First-principles data

Ti$_{6}$O (P$\bar{3}$1c, #163) (-1% biaxial strain in the (0001) plane) was studied in PBEsol+DMFT, where its largest lasting magnetic moment of any d shell in the paramagnetic regime equals 0.114 Bohr magnetons, its instantaneous d-shell moment (maximum over sites) equals 1.649 Bohr magnetons and its quasiparticle mass enhancement 1/Z equals 1.239.